Calculated properties

Rh2NiAl4 in R-3m, (10-11) surface, 14.1 Å film; DFT (PBEsol); E$_{vac}$ − E$_F$ 4.21 eV
AtBa$_2$FO in No. 12, Na incorporated on the Ba sublattice (Na$_{Ba}$) (5-fold site), 1-in-12 replacement; r²SCAN+rVV10; total spin moment per cell 1 Bohr magnetons; largest on-site spin moment 0.472 Bohr magnetons
Ti2Te in I4/mmm, neutral H interstitial, 27-atom cell; DFT (r2SCAN); largest host-atom relaxation distance 0.052 Å
LaCo2 in P6/mmm, (11-20) surface, 7.8 Å film; DFT (PBEsol); surface energy 1.68 J/m²
BiRhO3 in Pnma, (001) surface, 5.3 Å film; hybrid DFT (HSE06); electron affinity 3.28 eV
Ga$_2$PdPtTi$_2$ in No. 187, Al incorporated on the Ga sublattice (Al$_{Ga}$) (next to 3 Pd, 2 Pt and 6 Ti), 1-in-12 replacement; hybrid DFT (HSE06); substitutional energy -0.15 eV
AsClTe in No. 156; PET-MAD-S 1.6+D3(BJ) (machine-learned potential); E$_f$ -0.40 eV atom⁻¹
Mg$_2$N$_4$SiSn in No. 121, In incorporated on the Si sublattice (In$_{Si}$), 1-in-5 replacement; DFT (PBEsol); substitutional energy 5.10 eV
SnGe11Si4 in P1, neutral Ge vacancy (site 4 of 11), 32-atom cell, from the pure elements; DFT (PBEsol); formation energy 2.42 eV
thallium(I) astatide (TlAt) in No. 225; HISS; computed direct band gap 2.371 eV
Fe$_4$Mn$_2$Ni in No. 166, (10$\bar{1}$1) slab, t$_{film}$ = 10.5 Å; DFT (PBEsol) (remark: doubtful); average nearest-neighbor distance 2.387 Å; film thickness t from the outermost nuclear positions 10.22 Å; smallest interatomic separation 2.345 Å
D019 Co$_3$Pt, neutral Pt vacancy (V$_{Pt}$), 24-atom supercell, Pt-rich conditions; DFT (LDA) (remark: doubtful: it includes the strain energy of another functional's geometry); formation energy 3.29 eV
BaN$_2$Ti in No. 129, neutral N vacancy (V$_{N}$) (4-fold site), 32-atom host supercell; optB88-vdW (remark: doubtful); total spin moment per cell 0.110 Bohr magnetons; largest on-site spin moment 0.014 Bohr magnetons
HfO$_6$SiSn$_2$ in No. 146, 2D slab, 1L nanosheet; rVV10; electron affinity 2.04 eV
Cu$_2$O$_6$PbSr$_3$ in No. 5; hybrid DFT (HSE06) (remark: doubtful: the cells may be in different spin or electronic states, so their differences needn't come from the stated change); computed band-gap energy 2.31 eV
AuCu in No. 166, (10$\bar{1}$0) slab, t$_{film}$ = 12.2 Å; DFT (PBEsol); D(E) averaged from about 0.2 eV below to about 0.2 eV above E$_F$ 0.307 states/eV per atom
HfS$_3$SeZr in No. 12; rVV10 (remark: without LO-TO splitting); maximum zone-center phonon frequency (no LO-TO splitting) 316 cm⁻¹
Ca$_2$Ga$_2$O$_5$ in No. 46, Cu incorporated on the Ca sublattice (Cu$_{Ca}$), 1-in-8 replacement; DFT (PBEsol); total spin moment per cell 1 Bohr magnetons; largest on-site spin moment 0.582 Bohr magnetons
paramontroseite vanadium(IV) oxide; PBEsol+DMFT; largest long-lived d-shell local moment in the paramagnetic state 0.703 Bohr magnetons; instantaneous d-shell moment (maximum over sites) 1.586 Bohr magnetons
AuGeLaSr in No. 216, (110) slab, t$_{film}$ = 7.9 Å; BEEF-vdW; E$_{vac}$ − E$_F$ 3.29 eV
Cu$_2$Ga$_2$InMg$_7$ in No. 23, two solute atoms near each other; DFT (r2SCAN); shortest In–In distance 2.956 Å
W2PtPd3, (110) film, about 9 Å thick (on the ordered crystal's own axes); rev-vdW-DF2; D(E) averaged from about 0.2 eV below to about 0.2 eV above E$_F$ 0.593 states/eV per atom
Ge$_2$Ni$_2$Np in No. 139, (100) slab, t$_{film}$ = 8.0 Å; PBEsol+SOC (remark: not the ground state); E$_{vac}$ − E$_F$ 4.10 eV
BeTe$_2$Zn in No. 122, (110) slab, t$_{film}$ = 6.2 Å; TM (remark: doubtful: it includes the strain energy of another functional's geometry); surface energy 0.45 J/m²
Ge$_4$HfNi$_6$ in No. 187; DFT (r2SCAN); a-axis lattice constant 6.752 Å; length of lattice vector c 3.611 Å
Cd$_3$MgTe$_5$Zn in No. 160, (11$\bar{2}$0) slab, t$_{film}$ = 9.0 Å; DFT (PBEsol); electron affinity 3.73 eV
α-titanous chloride, 2D slab, 1L nanosheet; DFT (LDA); D(E) averaged from about 0.2 eV below to about 0.2 eV above E$_F$ 0.674 states/eV per atom; spin polarization around the Fermi energy 99.01 %; largest on-site spin moment 0.900 Bohr magnetons
As$_3$Ba in No. 14, (010) slab, t$_{film}$ = 11.7 Å; HSEsol; computed band-gap energy 0.00 eV
Se$_2$TaTe$_2$Zr in No. 12; r²SCAN+D3(BJ); a-axis lattice constant 6.469 Å; b lattice parameter 3.735 Å; length of lattice vector c 12.97 Å; density 7.263 g/cm3; average nearest-neighbor distance 2.738 Å; average bond length from Ta to its 6 closest atoms 2.796 Å
AgPS$_4$Zn in No. 82; GAM (remark: doubtful: it includes the strain energy of another functional's geometry); E$_f$ -0.36 eV atom⁻¹
Cu$_2$GeTi in No. 123, neutral O interstitial (O$_{i}$), 32-atom host supercell; vdW-DF3-opt1; D(E) averaged from about 0.4 eV below to about 0.4 eV above E$_F$ 0.472 states/eV per atom
Li2UF8 in I4/mmm; HISS; V/N 12.4 A^3/atom